Task: estimate the r2SCAN meta-GGA result for the Ca-Rh-Ag compound Ca4RhAg (No. 15).
Answer: plasma frequency ωp 2.82 eV, root mean square (RMS) electron velocity on the Fermi surface 3.94 ×10⁵ m/s, ρλ 25.8 ×10⁻¹⁶ Ω m², plasma frequency along the direction where it is lowest 2.57 eV, largest intraband plasma frequency 3.20 eV and resistivity–mean free path product along the best axis 20.3 ×10⁻¹⁶ Ω m²

Task: estimate the r2SCAN meta-GGA result for VW2 (Fmmm).
Answer: plasma frequency ωp 6.71 eV, root mean square (RMS) electron velocity on the Fermi surface 6.90 ×10⁵ m/s, ρλ 8.54 ×10⁻¹⁶ Ω m², plasma frequency along the direction where it is lowest 6.40 eV, largest intraband plasma frequency 6.94 eV and resistivity–mean free path product along the best axis 8.10 ×10⁻¹⁶ Ω m²

Q: What does r2SCAN meta-GGA give for the Sr-Al compound Sr13Al14 (No. 12)?
A: The plasma frequency ωp is 1.36 eV, the root mean square (RMS) electron velocity on the Fermi surface is 2.34 ×10⁵ m/s, the ρλ is 67.2 ×10⁻¹⁶ Ω m², the plasma frequency along the direction where it is lowest is 1.14 eV, the largest intraband plasma frequency is 1.70 eV and the resistivity–mean free path product along the best axis is 45.3 ×10⁻¹⁶ Ω m².

Q: What does r2SCAN meta-GGA give for Ca2RhPd3Sb4 (P-4m2)?
A: The plasma frequency ωp is 3.89 eV, the root mean square (RMS) electron velocity on the Fermi surface is 4.90 ×10⁵ m/s, the ρλ is 17.3 ×10⁻¹⁶ Ω m², the plasma frequency along the direction where it is lowest is 2.27 eV, the largest intraband plasma frequency is 4.49 eV and the resistivity–mean free path product along the best axis is 13.2 ×10⁻¹⁶ Ω m².

Q: What does r2SCAN meta-GGA give for Ti4V2Ge3C3 (C2/c)?
A: The plasma frequency ωp is 3.64 eV, the root mean square (RMS) electron velocity on the Fermi surface is 3.75 ×10⁵ m/s, the ρλ is 15.3 ×10⁻¹⁶ Ω m², the plasma frequency along the direction where it is lowest is 2.58 eV, the largest intraband plasma frequency is 4.12 eV and the resistivity–mean free path product along the best axis is 12.4 ×10⁻¹⁶ Ω m².

Q: What does r2SCAN meta-GGA give for the Ba-Au-Sn compound BaAu2Sn (No. 166)?
A: The plasma frequency ωp is 5.15 eV, the root mean square (RMS) electron velocity on the Fermi surface is 9.05 ×10⁵ m/s, the ρλ is 17.6 ×10⁻¹⁶ Ω m², the plasma frequency along the direction where it is lowest is 1.68 eV, the largest intraband plasma frequency is 6.19 eV and the resistivity–mean free path product along the best axis is 12.3 ×10⁻¹⁶ Ω m².

Q: What does r2SCAN meta-GGA give for the Ba-Ag-In compound Ba2Ag5In5 (No. 47)?
A: The plasma frequency ωp is 4.24 eV, the root mean square (RMS) electron velocity on the Fermi surface is 6.29 ×10⁵ m/s, the ρλ is 19.1 ×10⁻¹⁶ Ω m², the plasma frequency along the direction where it is lowest is 3.39 eV, the largest intraband plasma frequency is 5.34 eV and the resistivity–mean free path product along the best axis is 13.7 ×10⁻¹⁶ Ω m².

Q: What does r2SCAN meta-GGA give for Rh3IrZn2 (P4/mmm)?
A: The plasma frequency ωp is 5.46 eV, the root mean square (RMS) electron velocity on the Fermi surface is 4.41 ×10⁵ m/s, the ρλ is 8.29 ×10⁻¹⁶ Ω m², the plasma frequency along the direction where it is lowest is 4.15 eV, the largest intraband plasma frequency is 6.01 eV and the resistivity–mean free path product along the best axis is 6.94 ×10⁻¹⁶ Ω m².

Task: estimate the r2SCAN meta-GGA result for TiCuSi2 (titanium copper silicide) (No. 139).
Answer: plasma frequency ωp 4.01 eV, root mean square (RMS) electron velocity on the Fermi surface 4.95 ×10⁵ m/s, ρλ 16.0 ×10⁻¹⁶ Ω m², plasma frequency along the direction where it is lowest 3.01 eV, largest intraband plasma frequency 4.42 eV and resistivity–mean free path product along the best axis 13.8 ×10⁻¹⁶ Ω m²

Task: estimate the r2SCAN meta-GGA result for CsMn2P2 (cesium manganese phosphide) (No. 139).
Answer: plasma frequency ωp 1.65 eV, root mean square (RMS) electron velocity on the Fermi surface 1.79 ×10⁵ m/s, ρλ 36.8 ×10⁻¹⁶ Ω m², plasma frequency along the direction where it is lowest 0.60 eV, largest intraband plasma frequency 1.97 eV and resistivity–mean free path product along the best axis 26.1 ×10⁻¹⁶ Ω m²

Q: What does r2SCAN meta-GGA give for the Y-Fe-Al compound Y2Fe5Al5 (No. 47)?
A: The plasma frequency ωp is 2.38 eV, the root mean square (RMS) electron velocity on the Fermi surface is 2.59 ×10⁵ m/s, the ρλ is 24.1 ×10⁻¹⁶ Ω m², the plasma frequency along the direction where it is lowest is 2.07 eV, the largest intraband plasma frequency is 2.67 eV and the resistivity–mean free path product along the best axis is 18.1 ×10⁻¹⁶ Ω m².

Q: What does r2SCAN+rVV10 give for La4C2Se (No. 166)?
A: The plasma frequency ωp is 2.60 eV, the root mean square (RMS) electron velocity on the Fermi surface is 3.58 ×10⁵ m/s, the ρλ is 27.5 ×10⁻¹⁶ Ω m², the plasma frequency along the direction where it is lowest is 1.52 eV, the largest intraband plasma frequency is 3.00 eV and the resistivity–mean free path product along the best axis is 21.2 ×10⁻¹⁶ Ω m².

Q: What does r2SCAN meta-GGA give for the Nd-Mg compound NdMg3 (No. 225)?
A: The plasma frequency ωp is 4.35 eV, the root mean square (RMS) electron velocity on the Fermi surface is 6.35 ×10⁵ m/s and the ρλ is 16.6 ×10⁻¹⁶ Ω m².

Task: estimate the r2SCAN meta-GGA result for YRuAl5 (P4/mmm).
Answer: plasma frequency ωp 4.71 eV, root mean square (RMS) electron velocity on the Fermi surface 6.94 ×10⁵ m/s, ρλ 15.6 ×10⁻¹⁶ Ω m², plasma frequency along the direction where it is lowest 4.06 eV, largest intraband plasma frequency 5.01 eV and resistivity–mean free path product along the best axis 13.6 ×10⁻¹⁶ Ω m²

Q: What does r2SCAN meta-GGA give for the Ca-Mg-Ga compound Ca16Mg12Ga (No. 8)?
A: The plasma frequency ωp is 1.93 eV, the root mean square (RMS) electron velocity on the Fermi surface is 2.40 ×10⁵ m/s, the ρλ is 34.6 ×10⁻¹⁶ Ω m², the plasma frequency along the direction where it is lowest is 1.81 eV, the largest intraband plasma frequency is 2.01 eV and the resistivity–mean free path product along the best axis is 32.3 ×10⁻¹⁶ Ω m².

Task: estimate the r2SCAN meta-GGA result for CaLaIn2 (I4/mmm).
Answer: plasma frequency ωp 2.53 eV, root mean square (RMS) electron velocity on the Fermi surface 4.43 ×10⁵ m/s, ρλ 38.1 ×10⁻¹⁶ Ω m², plasma frequency along the direction where it is lowest 2.38 eV, largest intraband plasma frequency 2.79 eV and resistivity–mean free path product along the best axis 32.7 ×10⁻¹⁶ Ω m²